Simulation summary

Q: What does HSEsol give for the (101) Mn$_{3}$Ni$_{2}$ surface (space group P4/mmm) (film thickness 10.8 Å)?
A: The density of electronic states g(E) within roughly 0.2 eV on either side of the Fermi level is 0.198 states/eV per atom, the degree of spin polarisation around E$_{F}$ is 18.24 % and the maximum spin magnetic moment on a single atom is 4.389 μB.

Task: estimate the PBEsol result for the (101) CoGe$_{4}$Ir surface (space group P4/mmm) (film thickness 6.6 Å).
Answer: density of electronic states g(E) within roughly 0.2 eV on either side of the Fermi level 0.552 states/eV per atom

Task: estimate the LDA result for the (110) surface of Y4HfN5 (space group I4/m) (16.0 Å film).
Answer: density of electronic states g(E) within roughly 0.2 eV on either side of the Fermi level 0.161 states/eV per atom

Q: What does HSE06 give for the (0001) palladium surface (space group R$\bar{3}$m) (film thickness 4.5 Å)?
A: The density of electronic states g(E) within roughly 0.2 eV on either side of the Fermi level is 1.346 states/eV per atom.